DFT results

Crystal & Symmetry & System & Method & Remark & Ionization energy [eV] \\
\hline
InGa$_{4}$As$_{5}$ & I-4 & (100)-oriented surface, film thickness 9.1 Å & r²SCAN & - & 5.17 \\
In4AlP5 & Imm2 & (100) surface, 6.2 Å film & PBE+D3 & - & 5.28 \\
SrCaPBr & P4/mmm & (110)-oriented surface, film thickness 12.3 Å & PBE & - & 2.84 \\
3R-molybdenum diselenide & - & two-dimensional (2D) nanosheet, 2 monolayers & PBE+D3(BJ) & doubtful & 4.98 \\
CuGaSSe & P3m1 & (11-20)-oriented surface, film thickness 3.9 Å & PBE & - & 5.34 \\
Ga$_{2}$NP & P3m1 & (11-20)-oriented surface, film thickness 5.3 Å & r²SCAN & - & 5.60 \\
zircon-type scandium phosphate & - & (110)-oriented surface, film thickness 4.7 Å & r2SCAN+rVV10 & - & 8.22 \\
β-copper(I) tetraiodomercurate(II) & - & (101)-oriented surface, film thickness 10.8 Å & r²SCAN & - & 5.39 \\